Calculated properties

At the r²SCAN, from the Fermi surface level, anti-NiAs-type MoH shows a mean plasma energy ħω_p of 5.02 eV. At the r²SCAN, from the Fermi surface level, Ba₃Sr₂Ge₃ (space group Ima2) shows a mean plasma energy ħω_p of 1.53 eV. According to r²SCAN, from the Fermi surface, Ta₂NbSe₂ (space group I4/mmm) has a mean plasma energy ħω_p of 4.43 eV. At the r²SCAN+rVV10, from the Fermi surface level, TlSr₂CaCu₂O₇ (space group P4/mmm) shows a mean plasma energy ħω_p of 2.53 eV. At the r²SCAN+rVV10, from the Fermi surface level, Cs₂Hg₅Cd (space group Amm2) shows a mean plasma energy ħω_p of 3.77 eV. According to r²SCAN, from the Fermi surface, Nb₅V₄S (space group Amm2) has a mean plasma energy ħω_p of 3.52 eV. According to r²SCAN, from the Fermi surface, CaPd₂As₂ (space group I4/mmm) has a mean plasma energy ħω_p of 4.98 eV. According to r²SCAN+rVV10, from the Fermi surface, ZrTaTe₆ (space group P2₁/m) has a mean plasma energy ħω_p of 4.10 eV. At the r²SCAN+rVV10, from the Fermi surface level, Ca₂Ga₂I (space group P6₃/mmc) shows a mean plasma energy ħω_p of 2.10 eV. At the r²SCAN, from the Fermi surface level, K₃Lu₂Zn₅Ge₅ (space group P6̄m2) shows a mean plasma energy ħω_p of 2.62 eV. According to r²SCAN, from the Fermi surface, Mn₃GeN (space group I4/mcm) has a mean plasma energy ħω_p of 3.29 eV. According to r²SCAN+rVV10, from the Fermi surface, FGT (Fe₃GeTe₂) (space group P6₃/mmc) has a mean plasma energy ħω_p of 3.24 eV. At the r²SCAN+rVV10, from the Fermi surface level, Lu₄PbC₂Sb (space group P6̄m2) shows a mean plasma energy ħω_p of 4.55 eV. At the r²SCAN+rVV10, from the Fermi surface level, Ba₂Ga₂Se (space group R3̄m) shows a mean plasma energy ħω_p of 1.98 eV. According to r²SCAN+rVV10, from the Fermi surface, monoclinic niobium ditelluride has a mean plasma energy ħω_p of 2.08 eV. According to r²SCAN+rVV10, from the Fermi surface, CaTl₃ (space group Pm3̄m) has a mean plasma energy ħω_p of 7.53 eV. At the r²SCAN+rVV10, from the Fermi surface level, KAg₅Se (space group P3̄) shows a mean plasma energy ħω_p of 4.26 eV. At the r²SCAN+rVV10, from the Fermi surface level, KMo₃Te₉ (space group Cm) shows a mean plasma energy ħω_p of 2.06 eV. According to r²SCAN, from the Fermi surface, MnPdAs (space group P-62m) has a mean plasma energy ħω_p of 3.37 eV. At the r²SCAN+rVV10, from the Fermi surface level, CsPd4Bi5 (space group P-6m2) shows a mean plasma energy ħω_p of 3.74 eV. At the r²SCAN+rVV10, from the Fermi surface level, Pr₂PtSi₃ (space group P6/mmm) shows a mean plasma energy ħω_p of 3.38 eV. At the r²SCAN, from the Fermi surface level, SrRu2Si2 (space group I4/mmm) shows a mean plasma energy ħω_p of 2.96 eV. At the r²SCAN+rVV10, from the Fermi surface level, Li₃SrGeN₂ (space group P2₁/m) shows a mean plasma energy ħω_p of 2.93 eV. According to r²SCAN, from the Fermi surface, Fe6CN2 (space group C2/m) has a mean plasma energy ħω_p of 2.63 eV. According to r²SCAN, from the Fermi surface, LuIrB₂ (space group Pnma) has a mean plasma energy ħω_p of 1.69 eV. At the r²SCAN+rVV10, from the Fermi surface level, Lu4TcTe2 (space group I4/mcm) shows a mean plasma energy ħω_p of 1.98 eV. According to r²SCAN, from the Fermi surface, Hf₂FeH₂ (space group I4/mmm) has a mean plasma energy ħω_p of 3.68 eV. According to r²SCAN, from the Fermi surface, RbTi3Bi3Te (space group R-3m) has a mean plasma energy ħω_p of 2.39 eV. According to PBEsol, from the Fermi surface, ScCoP (space group Pnma) has a mean plasma energy ħω_p of 2.44 eV. According to r²SCAN+rVV10, from the Fermi surface, Lu₂SbO₂ (space group I4/mmm) has a mean plasma energy ħω_p of 5.05 eV. According to r²SCAN, from the Fermi surface, K₂LuZn₃Ge₃ (space group P3m1) has a mean plasma energy ħω_p of 3.05 eV. At the r²SCAN, from the Fermi surface level, NbW (space group Cmmm) shows a mean plasma energy ħω_p of 7.06 eV.